Computed values

| Crystal | Case | Theory | Remark | Result |
|---|---|---|---|---|
| zinc-blende gallium monoarsenide | complex formed by nitrogen on the arsenic site and silicon on the gallium site, charge 0, spin 1/2, about Cs symmetry, nucleus: Ga with 1 N at 2.14 Å and 3 As at 2.49 to 2.52 Å, 3.3 Å from the atom with the most spin | PBEsol on HSE06 geometries | this charge is never the stable one; probably depends on the cell's size; rough, as it's sensitive to the k-mesh; the isotropic part lacks core polarization | ⁶⁹Ga isotropic hyperfine coupling 57.8 MHz; b(⁶⁹Ga) (axial hf term, A∥ = a + 2b) 3.99 MHz |
| W(110) surface with a 1/2 ML (2×1) oxygen overlayer in threefold sites | surface W atom (bonded to O and 10 W, and to Cl of the adsorbate; 1.1 Å below the adsorbate-free surface's top heavy atom; one of 4 alike) beside the adsorbed product of the step TiCl4 → TiCl3* + Cl*, at a coverage of 0.88/nm² | RPBE ΔSCF on r²SCAN+rVV10 geometries | its lab check passed, but had no case like this; the product may have lower forms | W 4f7/2 binding energy (referenced to the Fermi level, calibrated to one measured line) 31.51 eV; tungsten 4f7/2 core-electron binding energy shift (ΔCEBE) from the same level in the substrate 0.12 eV |
| reaction Ru(dmpd)2* → Ru(CH3C(CH)CHC(CH2)CH3)(dmpd)* + H* on Ru(0001) precovered with 7.5 O per nm² | 1.59 nm² cell, dmpd: 2,4-dimethylpentadienyl | harmonic transition-state theory on optB88-vdW//rev-vdW-DF2 | the same calculation in rev-vdW-DF2 missed its lab check on clean surfaces' barriers; may be too fast, as any rise to the separated fragments isn't counted | log10 of the forward rate coefficient in s⁻¹ at 200 °C 10.3; log10 of the forward rate coefficient in s⁻¹ at 300 °C 10.9; log10 of the forward rate coefficient in s⁻¹ at 400 °C 11.3 |
| clean monoclinic HfO2(-111) surface | F atom (in F4W; bonded to W, and to Hf of the surface; F-W 2.25 Å, F-surface Hf 2.06 Å) of the adsorbed product of the step WF5* → WF4* + F* (earlier: WF6 dissociates at its bond to F), at a coverage of 0.76/nm² | r²SCAN ΔSCF on r²SCAN+rVV10 geometries | its lab check passed, but had no case like this; the product may have lower forms | BE(F 1s) relative to E_vac of the surface prior to adsorption (single-line experimental calibration) 690.08 eV |
| isolated Ti adatom on strained Au(111) (in-plane εxx = εyy = −3%) | - | r²SCAN+rVV10 | this method missed its lab check on metal adatoms; the adatom is metastable, as it's lower once it enters or rearranges the surface | E_ads (vs. isolated atom, negative = bound) -3.781 eV |
| amorphous HfO2 on amorphous In3GaZn2O8 | added N atom (bonded to 1 H at 1.01 Å, 1 Ga at 1.87 Å, 1 Zn at 1.91 Å and 1 Hf at 2.17 Å; 0.6 Å into the amorphous In3GaZn2O8 from the interface) at N on O's site with added H (charge 0; 0.9 Å into the amorphous In3GaZn2O8 from the interface) in a stack | PBEsol ΔSCF on HSE06 geometries | atoms' shifts narrowly missed their lab check; one small model of the interface | N 1s core-level binding energy referenced to the a-In3GaZn2O8 VBM (calibrated against one experimental line) 395.81 eV |
| wet-etch step in which HF in water breaks the Ge-Si bond of the SiGe cluster model Ge(SiH3)(OH)2-SiH3 | direct reaction in 1 M etchant without forming an adduct, 4 extra explicit solvent waters | ωB97M-V/SMD//B3LYP-D4 | this method missed its lab check | ΔEel(separated reactants → reactant complex) -47.0 kJ/mol; electronic energy of TS1 relative to separated reactants, Ge–F forming and Ge–Si breaking 83.4 kJ/mol; electronic energy of the intermediate (bond cleaved, new group on the center) relative to the separated reactants 80.2 kJ/mol; ΔE(TS2, 2 H transfers) relative to separated reactants 96.2 kJ/mol; ΔE_elec of the product complex vs. separated reactants -75.7 kJ/mol |
| InAs (space group F-43m) doped with 2.8×10²⁰ cm⁻³ B occupying 1.56% of the In sublattice | neutral dopants in a periodic supercell, lattice constants fixed at the undoped r2SCAN+rVV10 values, without SOC | r²SCAN | not checked against measurements | no. of free carriers per dopant (host conduction or valence band) 0.00 |
| amorphous In-Ga-Zn oxide (In:Ga:Zn = 1:2:1) | Ga atom (with a share of the trapped electrons; neighbours O at 1.82, 1.88 and 1.97 Å; nearest metal Ga at 2.44 Å; 1.87 Å from the defect) at an O vacancy (charge 0; the missing O was bonded to 2 Ga and 1 Zn; nearest metals Ga at 1.6 Å, Ga at 1.9 Å, Zn at 2.6 Å, Ga at 3.0 Å and Ga at 3.1 Å) | HSE06 ΔSCF on r²SCAN geometries | not checked against measurements; a learned potential made the glass | XPS chemical shift ΔEb of the Ga 2p level relative to its mean in the defect-free film -0.26 eV |
| amorphous gallium zinc oxide with an atomic Ga:Zn ratio of 5:1 | O atom (bonded to 3 Ga at 1.79 to 1.99 Å), quenched, defect-free, sample ID 7 | r²SCAN with semicore states | such values missed their lab check; a learned potential made the glass | ¹⁷O QCC (C_Q) 5.11 MHz |
| a-As2Se3 | reaction As-Se + HCl → As-Cl + H-Se of one molecule with one As-Se bond, single typical site: bond length 2.42 Å, As under attack with 3 Se neighbors, departing Se with 2 As neighbors and a bond angle of 100° | r²SCAN+rVV10 | this method missed its lab check on reaction energies; a learned potential made the glass | energy of the product minus that of the free molecule plus the empty glass 0.29 eV |
| a-InGaZnO4 | reaction Ga-O + CH3OH → Ga-OCH3 + H-O of one molecule with one Ga-O bond, for cleavage of one 1.84 Å bond selected for a low transition-state energy, where the attacked Ga has 4 O neighbors and the departing O has 3 Ga neighbors, with angles of 114° and 152° to the bond at that O | r²SCAN on r²SCAN+rVV10 geometries | not checked against measurements; a learned potential made the glass; the search is unsure in glasses with a metal | encounter complex energy relative to the infinitely separated molecule and glass 0.92 eV |